Within DFT-PBEsol, GaAl2As2Sb in Imm2, #44 is found to have a volume of 24.8 Å³/atom.
Within DFT-HSE06, RbIBr2 in R-3m, #166 is found to have a volume of 39.9 Å³/atom.